Simulation summary

Compound, Symmetry, Functional, Remark, Mixing energy relative to Nb3Ag2 and Nb3Hg2 in the I4/mmm structure [meV/atom]
Hg3AgNb6, #38, DFT (LDA), doubtful: it includes the strain energy of another functional's geometry, -9.737